Simulation summary

## gaseous Zr(CH3)2Cp2, 10 Pa in 100 Pa of N2
unimolecular rate theory on PBE0-D3(BJ) results
remark: the same calculation in ωB97M-V missed its lab check on main-group rates; faster routes may be missing
log10 k_uni (k_uni in s⁻¹, summed over all one-step decomposition channels) at 100 °C: -9.4
log10 k_uni (k_uni in s⁻¹, summed over all one-step decomposition channels) at 200 °C: -4.8
log10 k_uni (k_uni in s⁻¹, summed over all one-step decomposition channels) at 300 °C: -1.8
log10 k_uni (k_uni in s⁻¹, summed over all one-step decomposition channels) at 400 °C: 0.4
temperature giving a total first-order rate constant of 0.01 s⁻¹ for one-step unimolecular decomposition: 290 °C

## gaseous SiCl3OCH3, 10 Pa in 100 Pa of N2
unimolecular rate theory on PBE0-D3(BJ) results
remark: the same calculation in ωB97M-V missed its lab check on main-group rates
log10 k_uni (k_uni in s⁻¹, summed over all one-step decomposition channels) at 100 °C: -33.4
log10 k_uni (k_uni in s⁻¹, summed over all one-step decomposition channels) at 200 °C: -23.6
log10 k_uni (k_uni in s⁻¹, summed over all one-step decomposition channels) at 300 °C: -17.1
log10 k_uni (k_uni in s⁻¹, summed over all one-step decomposition channels) at 400 °C: -12.1
temperature giving a total first-order rate constant of 0.01 s⁻¹ for one-step unimolecular decomposition: 735 °C

## gaseous SiI(CH3)3, 10 Pa in 100 Pa of N2
unimolecular rate theory on ωB97M(2)//PBE0-D3(BJ) results
remark: the same calculation in ωB97M-V missed its lab check on main-group rates; faster routes may be missing
log10 k_uni (k_uni in s⁻¹, summed over all one-step decomposition channels) at 100 °C: -27.6
log10 k_uni (k_uni in s⁻¹, summed over all one-step decomposition channels) at 200 °C: -18.9
log10 k_uni (k_uni in s⁻¹, summed over all one-step decomposition channels) at 300 °C: -13.2
log10 k_uni (k_uni in s⁻¹, summed over all one-step decomposition channels) at 400 °C: -9.1
temperature giving a total first-order rate constant of 0.01 s⁻¹ for one-step unimolecular decomposition: 670 °C

## gaseous Co(iPr-amd)2, 10 Pa in 100 Pa of N2, iPr-amd: N,N'-diisopropylacetamidinate
unimolecular rate theory on PBE0-D3(BJ) results
remark: the same calculation in ωB97M-V missed its lab check on main-group rates
log10 k_uni (k_uni in s⁻¹, summed over all one-step decomposition channels) at 100 °C: -13.6
log10 k_uni (k_uni in s⁻¹, summed over all one-step decomposition channels) at 200 °C: -6.1
log10 k_uni (k_uni in s⁻¹, summed over all one-step decomposition channels) at 300 °C: -2.0
log10 k_uni (k_uni in s⁻¹, summed over all one-step decomposition channels) at 400 °C: 0.3
temperature giving a total first-order rate constant of 0.01 s⁻¹ for one-step unimolecular decomposition: 300 °C

## gaseous SiH3CH3, 10 Pa in 100 Pa of N2
unimolecular rate theory on r2SCAN-D4//PBE0-D3(BJ) results
remark: the same calculation in ωB97M-V missed its lab check on main-group rates
log10 k_uni (k_uni in s⁻¹, summed over all one-step decomposition channels) at 100 °C: -19.8
log10 k_uni (k_uni in s⁻¹, summed over all one-step decomposition channels) at 200 °C: -12.6
log10 k_uni (k_uni in s⁻¹, summed over all one-step decomposition channels) at 300 °C: -7.9
log10 k_uni (k_uni in s⁻¹, summed over all one-step decomposition channels) at 400 °C: -4.6
temperature giving a total first-order rate constant of 0.01 s⁻¹ for one-step unimolecular decomposition: 510 °C

## gaseous BH2Br, 10 Pa in 100 Pa of N2
unimolecular rate theory on r2SCAN-D4//PBE0-D3(BJ) results
remark: the same calculation in ωB97M-V missed its lab check on main-group rates; the program warned about an electronic state
log10 k_uni (k_uni in s⁻¹, summed over all one-step decomposition channels) at 100 °C: -39.3
log10 k_uni (k_uni in s⁻¹, summed over all one-step decomposition channels) at 200 °C: -28.6
log10 k_uni (k_uni in s⁻¹, summed over all one-step decomposition channels) at 300 °C: -21.7
log10 k_uni (k_uni in s⁻¹, summed over all one-step decomposition channels) at 400 °C: -16.8

## gaseous SiI3OCH(CH3)2, 10 Pa in 100 Pa of N2
unimolecular rate theory on CCSD(T)//PBE0-D3(BJ) results
remark: the same calculation in ωB97M-V missed its lab check on main-group rates
log10 k_uni (k_uni in s⁻¹, summed over all one-step decomposition channels) at 100 °C: -17.8
log10 k_uni (k_uni in s⁻¹, summed over all one-step decomposition channels) at 200 °C: -11.0
log10 k_uni (k_uni in s⁻¹, summed over all one-step decomposition channels) at 300 °C: -6.6
log10 k_uni (k_uni in s⁻¹, summed over all one-step decomposition channels) at 400 °C: -3.5
temperature giving a total first-order rate constant of 0.01 s⁻¹ for one-step unimolecular decomposition: 460 °C

## gaseous Al(C2H5)2Br, 10 Pa in 100 Pa of N2
unimolecular rate theory on CCSD(T)//PBE0-D3(BJ) results
remark: the same calculation in ωB97M-V missed its lab check on main-group rates
log10 k_uni (k_uni in s⁻¹, summed over all one-step decomposition channels) at 100 °C: -7.4
log10 k_uni (k_uni in s⁻¹, summed over all one-step decomposition channels) at 200 °C: -3.1
log10 k_uni (k_uni in s⁻¹, summed over all one-step decomposition channels) at 300 °C: -0.2
log10 k_uni (k_uni in s⁻¹, summed over all one-step decomposition channels) at 400 °C: 1.8
temperature giving a total first-order rate constant of 0.01 s⁻¹ for one-step unimolecular decomposition: 235 °C